Calculated properties

1. Ru(EtCp)2 adsorbed on hydroxylated monoclinic HfO2(-111), with 2.3 terminal OH, 2.3 bridging OH and 2.3 H2O per nm², associative (non-dissociative) adsorption at 0.76 nm⁻²: RPBE-D3//r2SCAN+rVV10 (remark: not checked against measurements) E_ad (negative values indicate attraction to the surface) -0.85 eV
2. bixbyite Y2O3, O self-interstitial complexed with Al at the Y position, ground-state structure at each charge state q: HSE06 (remark: not checked against measurements) ε(0/-2) − E_VBM at ΔV/V = -1.5% (hydrostatic) 2.485 eV, ε(0/-2) − E_VBM at ΔV/V = +1.5% (hydrostatic) 2.293 eV, charge transition level ε(0/-2) relative to the VBM at -2% biaxial strain in the (001) plane, most favorable defect orientation 2.491 eV, thermodynamic transition level (0/-2) relative to the valence band maximum, uniaxial stress along [110] giving -1% strain, energetically preferred orientation 2.388 eV, thermodynamic transition level (0/-2) relative to the valence band maximum, uniaxial stress along [110] giving +1% strain, energetically preferred orientation 2.334 eV
3. dissociation of adsorbed N2H4 into adsorbed NH2NH and H on O-precovered Ru(0001) (5.9 O atoms per nm²), in-plane cell area 1.02 nm²: harmonic transition-state theory on optB88-vdW//rev-vdW-DF2 (remark: the same calculation in rev-vdW-DF2 missed its lab check on clean surfaces' barriers) log10 of the forward rate coefficient in s⁻¹ at 200 °C 3.5, log10 of the forward rate coefficient in s⁻¹ at 300 °C 5.2, log10 of the forward rate coefficient in s⁻¹ at 400 °C 6.4, lg(k_rev/s⁻¹) at 300 °C, site-normalised, unit coverages 3.1
4. lone Pt atom adsorbed on Ag(111) with both in-plane lattice constants expanded by 3%: r2SCAN+rVV10 (remark: not checked against measurements) lowest hopping diffusion barrier 0.061 eV
5. (CH3)3CNH2* → CH3C(CH2)(CH3)NH2* + H* on Mo(110) already carrying 1.8 × 10¹⁴ CH2CHCHCH2/cm², in-plane cell area 1.12 nm²: harmonic transition-state theory on RPBE//rev-vdW-DF2 (remark: the layer has a lower arrangement that the search missed; may be too fast, as any rise to the separated fragments isn't counted) log10 of the forward rate coefficient in s⁻¹ at 200 °C 4.1, log10 of the forward rate coefficient in s⁻¹ at 300 °C 5.5, log10 of the forward rate coefficient in s⁻¹ at 400 °C 6.5
6. Mo substituting for Ti at the (131) twin boundary in C54 TiSi2, solute coverage 1.37 nm⁻², axes a < b < c: LAK + Landauer transport (remark: the same calculation in r2SCAN missed its lab check on pure metals' clean boundaries; the solute hardly binds there; the solute's site lies off the boundary plane; may not be converged) excess specific resistance relative to the clean boundary 0.32 fΩ m², resistance-area product 2.23 fΩ m², 1 − T̄ (T̄ = mean electron transmission probability) 58.4 %, conductance per area from the Landauer formula 0.2615 ×10¹⁵ S/m²
7. one S atom on free-standing monolayer 1H-WSe2 with a double Se vacancy spanning both faces at minimum separation, atom at the site where it lands: r2SCAN+rVV10 perpendicular distance to the sheet mid-plane 1.64 angstrom, QTAIM charge of S -0.77 e, PAW-sphere magnetic moment of S 0.00 Bohr magnetons, shortest guest–sheet S–W distance 2.37 angstrom, maximum atomic displacement Δr_max within the membrane 0.16 angstrom, magnetic moment from the integrated net spin density 0.00 Bohr magnetons
8. CH3C(CH)N adsorbed on Co/Si-terminated CoSi2(110): RPBE//rev-vdW-DF2 (remark: the same calculation in rev-vdW-DF2 missed its lab check) ΔE_f (vs. CH4(g), NH3(g), H2(g)) 3.58 eV
9. single Ru adatom at a densely packed step edge of Pd(100): RPBE (remark: the same calculation in r2SCAN+rVV10 missed its lab check on barriers; the adatom is metastable, as it's lower once it enters or rearranges the surface; the slab's magnetism may be an artefact) upper-terrace surface diffusion activation energy, hop mechanism 1.024 eV, step-edge diffusion barrier (hopping along the step's foot) 0.632 eV, interlayer hopping barrier E_a, upper step edge → lower terrace 1.273 eV, excess energy of the hop-down transition state over the terrace-hop transition state 0.339 eV, E_a for step descent by exchange (initial state at the upper step edge) 0.319 eV, ES barrier for descent by exchange, E_saddle(step) − E_saddle(terrace) -0.616 eV
10. In-Ga-Zn oxide (amorphous, 1:1:2 metal atomic ratio), O atom (bonded to 2 Ga and 1 Zn; to 1 Ga and 2 Zn without the defect; 3.13 Å from the defect) at interstitial H (charge -1; as H on metal; nearest metals Ga at 1.6 Å, In at 2.2 Å, Zn at 2.6 Å, Zn at 2.7 Å and Ga at 3.6 Å): HSE06 on r2SCAN geometries (remark: such values missed their lab check; a learned potential made the glass; usually not the lowest form at this charge; includes a lasting rearrangement of the glass) C_Q (e²qQ/h) of ¹⁷O 5.67 MHz
11. 4H-SiC(0001) with each outermost Si capped by one OH, Si atom (in SiH3; bonded to 3 H, and to O of the surface) of the adsorbed product of the step O-H* + SiH3(NiPr2) → O-SiH3* + HNiPr2, coverage 1.02 × 10¹⁴ cm⁻²: r2SCAN on r2SCAN+rVV10 geometries (remark: an idealized termination; the product may have lower forms) Si Bader charge (ground state) 2.80 e, Bader charge of Si with the core hole (hole charge included) 2.23 e, change in adsorbate Bader electron population from the ground state to the core-hole state (overestimates electron transfer) 0.26
12. vanadium- and lithium-doped TiO2 anatase (3 V and 1 Li in place of titanium in 16 formula units), lowest-energy config. found, stress σ = 0, s.g. P1, ideal anatase axes a ≤ b: PBEsol (remark: not checked against measurements; includes local shifts around the defects) polar displacement parallel to a averaged over titanium sites 0.006 angstrom, average b-axis polar displacement of titanium atoms 0.010 angstrom, site-averaged Ti polar displacement δ_c 0.010 angstrom
13. interstitial hydrogen close to the interface of a-Al2O3 on 1L MoS2, 0.4 Å from interface 1 on the monolayer MoS2 side, q = +1: bonded to 1 O, q = -1: bonded to 1 S: r2SCAN+rVV10 (remark: one site in one model; one charge is only metastable; its depth differs with its charge; the same calculation in HSE06 missed its lab check) (+1/-1) charge transition level above the VBM of monolayer MoS2 2.58 eV
14. zincblende GaAs, Pd at the Ga position, ground-state structure at each charge state q: HSE06 (remark: the spin is unsure) ε(0/-1) − E_VBM at ΔV/V = -1.5% (hydrostatic) 0.606 eV, ε(0/-1) − E_VBM at ΔV/V = +1.5% (hydrostatic) 0.606 eV, charge transition level ε(0/-1) relative to the VBM at -2% biaxial strain in the (001) plane, most favorable defect orientation 0.420 eV, charge transition level ε(0/-1) relative to the VBM at +2% biaxial strain in the (001) plane, most favorable defect orientation 0.398 eV, thermodynamic transition level (0/-1) relative to the valence band maximum, uniaxial stress along [110] giving -1% strain, energetically preferred orientation 0.524 eV, thermodynamic transition level (0/-1) relative to the valence band maximum, uniaxial stress along [110] giving +1% strain, energetically preferred orientation 0.515 eV
15. Nb3Al in Pm-3n, freestanding 1.02-nm-diameter nanowire oriented along the [100] direction, wire stoichiometry Al6Nb18, 24 atoms in the 1D unit cell: PBEsol on rescaled r2SCAN geometries largest local magnetic moment on any atom 0.30 Bohr magnetons, minimum atomic magnetic moment m_min (negative when opposite to the largest moment) -0.08 Bohr magnetons, net magnetic moment per 24-atom cell (sum of atomic moments) 0.91 Bohr magnetons
16. α-cristobalite SiO2(101) slab with 4.9 single Si–OH groups per square nanometer of surface, reaction La-O-H* + Ti(OMe)4 → La-O-Ti(OMe)3* + MeOH (next cycle's ligand exchange; following O-H* + LaCp3 → O-La(C5H5)2* + CpH and then O-La(C5H5)2* + H2O → O-La(C5H5)(OH)* + CpH and then O-La(C5H5)(OH)* + H2O → O-La(OH)2* + CpH; the grafted La is bonded to two O and two OH of the surface), in-plane supercell area of 1.63 nm²: transition-state theory on rev-vdW-DF2//r2SCAN+rVV10 (remark: r2SCAN+rVV10 missed its lab check on barriers; the products lie above the transition state; the starting surface has a lower form) log10 surface reaction rate constant (s⁻¹, from the adsorbed state, 100 °C) 4.7, log10 surface reaction rate constant (s⁻¹, from the adsorbed state, 200 °C) 6.4, log10 surface reaction rate constant (s⁻¹, from the adsorbed state, 300 °C) 7.5, log10 surface reaction rate constant (s⁻¹, from the adsorbed state, 400 °C) 8.2
17. In-Ga-Zn oxide (amorphous, 1:3:6 metal atomic ratio), Ga atom (bonded to 4 O at 1.82 to 1.94 Å), melt-quench model no. 7, without defects: r2SCAN with semicore states (remark: such values missed their lab check; a learned potential made the glass) nuclear quadrupole coupling constant C_Q of ⁷¹Ga 20.7 MHz
18. bare (111)-oriented platinum surface, ordered monolayer of the phosphonic acid C12H27O3P (R-PO(OH)2 → RPO3* + H2, R = dodecyl), 4.28 × 10¹⁴ molecules/cm², 2 per cell: rev-vdW-DF2 (remark: not checked against measurements) monolayer formation energy per molecule from the uncoated substrate and the vapor (negative values favorable) -0.79 eV, monolayer formation energy per unit area from the uncoated surface and the gas (negative if favourable) -3.4 eV/nm², φ (uncoated substrate) 5.99 eV
19. bare β-Si3N4 (0001) surface, Si atom (in H6NSi3; bonded to 2 H and N, and to N of the surface; Si-N 1.76 Å, Si-surface N 1.78 Å; one of 2 alike) of reacted trisilylamine (split into H6NSi3 (on N and Si) and 3 × H (on Si)), coverage 0.67 × 10¹⁴ cm⁻²: PBEsol ΔSCF on r2SCAN+rVV10 geometries (remark: not checked against measurements; the surface is metastable, as it has a lower form; other products may be lower) Si 2p3/2 XPS chemical shift vs. the Si atom bonded to 3 H and N in the free SiH3(NSi2H6) molecule 0.22 eV
20. amorphous In2O3, O atom (bonded to 4 In at 2.09 to 2.27 Å) (the lower in coupling of 2 such), defect-free, quenched sample 7: LAK on r2SCAN geometries (remark: such values missed their lab check; a learned potential made the glass) C_Q (e²qQ/h) of ¹⁷O -1.73 MHz
21. added bromine atom in amorphous Ru50Ta50, energetically preferred site at half saturation, equilibrated with an ideal Br2 gas reservoir, averaged over cells: RPBE on rescaled r2SCAN geometries (remark: not checked against measurements; a site's energy may be too low, if the glass itself settled; a most stable site has a host atom moved to another place, and a lower one may have been missed; a learned potential made the glass) gas pressure at 25 °C as log₁₀(p/bar) 75.9, gas pressure at 100 °C as log₁₀(p/bar) 62.6, gas pressure at 400 °C as log₁₀(p/bar) 38.8
22. the reaction CHCHCHCHC* → CHCHC* + C2H2* on Si-terminated HfSi(210) (axes b < c < a): r2SCAN+rVV10//rev-vdW-DF2 (remark: not checked against measurements) reaction energy with each species adsorbed separately 0.33 eV
23. wurtzite GaN in P63mc, Cd on Ga's site next to In on Ga's site, charge +1, spin 1, about C1 symmetry, nucleus: In with 4 N at 2.10 to 2.12 Å, part of the defect, 5.15 Å from the atom with the most spin: r2SCAN on HSE06 geometries (remark: the isotropic part lacks core polarization) ¹¹⁵In isotropic hyperfine constant -69.9 MHz, b(¹¹⁵In) (A∥ = a + 2b) 1.87 MHz
24. bare (111)-oriented aluminum surface, C atom (bonded to 3 H and N; one of 2 alike) of intact adsorbed SiH3(NMe2), coverage 0.91 × 10¹⁴ cm⁻²: r2SCAN on r2SCAN+rVV10 geometries (remark: the hole is probably overscreened in this small cell) Bader charge of C with the core hole (hole charge included) -0.83 e, change in adsorbate Bader electron population from the ground state to the core-hole state (overestimates electron transfer) 0.42